{"compound": "La₂YGaC", "space_group": "P4/mmm", "method": "DFT-r2SCAN", "ε1 at 633 nm": 3.1, "imaginary permittivity ε″ at 633 nm": 17}
{"compound": "La2AgAl4Ge3", "space_group": "P-4m2", "method": "DFT-r2SCAN", "ε1 at 633 nm": -8.1, "imaginary permittivity ε″ at 633 nm": 22}
{"compound": "Ru₅Rh₄", "space_group": "I4/mmm", "method": "DFT-r2SCAN", "ε1 at 633 nm": -33, "imaginary permittivity ε″ at 633 nm": 42}
{"compound": "Zn₃Al₄", "space_group": "C2/m", "method": "DFT-r2SCAN", "ε1 at 633 nm": -50, "imaginary permittivity ε″ at 633 nm": 26}
{"compound": "Ta2PtS6", "space_group": "C2/m", "method": "r2SCAN+rVV10", "ε1 at 633 nm": 10, "imaginary permittivity ε″ at 633 nm": 3.8}
{"compound": "Mg₂Ir₃PtSi₄", "space_group": "P4̄m2", "method": "DFT-r2SCAN", "ε1 at 633 nm": -3.9, "imaginary permittivity ε″ at 633 nm": 22}
{"compound": "Au₇Ga₅", "space_group": "P1̄", "method": "DFT-r2SCAN", "ε1 at 633 nm": -18, "imaginary permittivity ε″ at 633 nm": 24}
{"compound": "La₃Ag₉Al₂", "space_group": "Immm", "method": "DFT-r2SCAN", "ε1 at 633 nm": -11, "imaginary permittivity ε″ at 633 nm": 16}
{"compound": "Ge₂SbO₆", "space_group": "C2/c", "method": "DFT-r2SCAN", "ε1 at 633 nm": 3.0, "imaginary permittivity ε″ at 633 nm": 0.05}
{"compound": "Ti₂NbRh₃", "space_group": "P4/mmm", "method": "DFT-r2SCAN", "ε1 at 633 nm": 0.02, "imaginary permittivity ε″ at 633 nm": 26}
{"compound": "Ba2YPt4Sn3", "space_group": "P-4m2", "method": "DFT-r2SCAN", "ε1 at 633 nm": -5.6, "imaginary permittivity ε″ at 633 nm": 11}
{"compound": "Ba2In3Ga4Sn", "space_group": "P-4m2", "method": "DFT-r2SCAN", "ε1 at 633 nm": -1.2, "imaginary permittivity ε″ at 633 nm": 25}
{"compound": "CoCu", "space_group": "R-3m", "method": "DFT-r2SCAN", "ε1 at 633 nm": -15, "imaginary permittivity ε″ at 633 nm": 20}
{"compound": "Sr₂PtZn₂", "space_group": "C2/m", "method": "DFT-r2SCAN", "ε1 at 633 nm": -6.4, "imaginary permittivity ε″ at 633 nm": 10}
{"compound": "Ta₂AuAl", "space_group": "Pmmm", "method": "DFT-r2SCAN", "ε1 at 633 nm": -0.15, "imaginary permittivity ε″ at 633 nm": 21}
{"compound": "La₃Cu₄P₄O₂", "space_group": "I4/mmm", "method": "DFT-r2SCAN", "ε1 at 633 nm": 13, "imaginary permittivity ε″ at 633 nm": 3.9}